Simulation summary

Within DFT-r2SCAN, the (010) surface of CoPt2Ni3 (Cm) (5.3 Å film) (remark: doubtful: the cells may differ in a second way, such as a distortion that only some of them made, so their differences needn't come from the stated change) is found to have a distance between the top and bottom atomic planes of the slab of 4.213 angstrom and a shortest interatomic distance of 2.260 angstrom.
Within DFT-HSE06, the (100) surface of CaNi2O5 (Pmmn) (8.9 Å film) is found to have an ionisation energy of 5.8 eV.
Within DFT-PBEsol, triclinic RbSnSe2S (P-1) is found to have an enthalpy of formation of -0.7 eV per atom.
Within DFT-HSE06, orthorhombic MgLaNO (Pmc2_1) is found to have a calculated largest spacing between adjacent energy levels near the Fermi level of 2.019 eV and a calculated ε(lowest unoccupied) − ε(highest occupied) of 2.019 eV.
cubic cesium potassium rhodium chloride (Cs2KRhCl6) (Fm-3m) was studied in MACE-MPA-0 (machine-learned potential) (remark: without LO-TO splitting), where its highest-frequency Γ mode without LO–TO splitting equals 295 1/cm.
A Cu_Ni center (next to 8 Ni and 5 Si) in orthorhombic iridium nickel silicide (IrNi3Si2) (Pmc2_1) (1 out of 12) was studied in PBEsol+DMFT, where its highest long-lived on-site d-electron moment in the paramagnetic (PM) phase equals 0.033 Bohr magnetons and its maximum instantaneous local moment of a d shell equals 0.974 Bohr magnetons.
monoclinic hafnium niobium carbide (Hf2Nb4C3) (C2/m) was studied in DFT-PBEsol, where its volume equals 14 Å^3/atom.
Within DFT-HSE06, monoclinic GaAl3N2As2 (Pm) is found to have an electronic density of states near the Fermi level (within about 0.4 eV) of 0.011 states/eV per atom.
The (100) surface of tetragonal calcium lanthanum nitride (CaLa4N4) (I4/m) (t_film = 8.2 Å) was studied in DFT-r2SCAN, where its calculated E_gap equals 0.0 eV.
monoclinic Ti4CO5 (100) (C2/m) (t_film = 12.2 Å) was studied in DFT-PBEsol, where its electronic density of states near the Fermi level (within about 0.2 eV) equals 0.349 states/eV per atom.
Within PET-MAD-S 1.6 (machine-learned potential), the (100) surface of Y3GeC (Cmcm) (7.4 Å film) (remark: doubtful: the cells may differ in a second way, such as a distortion that only some of them made, so their differences needn't come from the stated change) is found to have an E_surf of 1.3 J m⁻².
cubic Rh-Co-Zn-Al compound RhCoZnAl (F-43m) was studied in DFT-r2SCAN, where its electronic density of states near the Fermi level (within about 0.4 eV) equals 0.458 states/eV per atom.
A H_i[0] center in triclinic strontium calcium copper fluoride (SrCa2CuF8) (P-1) (36 atoms per supercell) was studied in DFT-HSE06 (remark: doubtful), where its calculated largest spacing between adjacent energy levels near the Fermi level equals 3.054 eV.
tetragonal nickel aluminum gallium arsenide (Ni10AlGaAs2) (I4/mmm) was studied in DFT-PBEsol, where its polycrystalline P-wave velocity equals 6.085 km/s, its transverse sound velocity vt of the polycrystalline aggregate equals 3.231 km/s and its Debye temperature (elastic) equals 472.6 K.
Within DFT-PBEsol, triclinic yttrium tin telluride (Y2SnTe4) (P-1) is found to have a calculated largest spacing between adjacent energy levels near the Fermi level of 0.339 eV and a calculated ε(lowest unoccupied) − ε(highest occupied) of 0.339 eV.
The (11-20) surface of hexagonal titanium gold gallium carbide (Ti4AuGaC2) (P-6m2) (t_film = 6.1 Å) was studied in DFT-PBEsol, where its electronic density of states near the Fermi level (within about 0.2 eV) equals 0.654 states/eV per atom.
A two-dimensional (2D) nanosheet of orthorhombic vanadium(V) oxyfluoride (VOF3) (Cmc2_1) (number of layers: 2) was studied in HSE06+D3, where its mean nearest-neighbor separation equals 1.672 angstrom, its vertical distance between the top and bottom atoms equals 7.508 angstrom and its average interlayer spacing equals 4.270 angstrom.
A Na_Ti center in Ti2AlN MAX phase (1 out of 16) was studied in DFT-r2SCAN, where its electronic density of states near the Fermi level (within about 0.4 eV) equals 0.415 states/eV per atom.
The (100) surface of In4GeS3 (Pmmn) (8.3 Å film) was studied in DFT-HSE06 (remark: doubtful: this k-mesh is coarse for a metal), where its E_vac − EF equals 3.9 eV.
Within HISS, a Sn_In center in orthorhombic gadolinium indium oxide (Gd3InO6) (Cmc2_1) (1 out of 4) is found to have a calculated largest spacing between adjacent energy levels near the Fermi level of 2.865 eV, a calculated ε(lowest unoccupied) − ε(highest occupied) of 1.329 eV and a maximum spin magnetic moment on a single atom of 6.942 Bohr magnetons.
A Zn_Ge center in rhombohedral strontium nickel germanide (Sr2NiGe) (R3m) (1 out of 7) was studied in DFT (LDA), where its electronic density of states near the Fermi level (within about 0.4 eV) equals 0.834 states/eV per atom.
Within DD-RSH-CAM, a V_Al[0] center in tetragonal indium gallium aluminum nitride (InGaAl2N4) (I-42m) (32 atoms per supercell) (remark: doubtful: the run may have ended in a false, metastable or unconverged electronic or spin state) is found to have a calculated largest spacing between adjacent energy levels near the Fermi level of 1.061 eV, a M_tot per cell of 0.500 Bohr magnetons and a maximum spin magnetic moment on a single atom of 0.100 Bohr magnetons.
Within rVV10, a V_S[0] center (site 4 of 7) in rhombohedral Ta3MoS7Se (R3m) (36-site supercell, all Δμ = 0 relative to the elemental phases) is found to have an energy of formation of 2.8 eV.
The (10-10) surface of Rh2Ga2Ge (P-3m1) (14.3 Å film) was studied in DFT-HSE06, where its electronic density of states near the Fermi level (within about 0.2 eV) equals 0.377 states/eV per atom.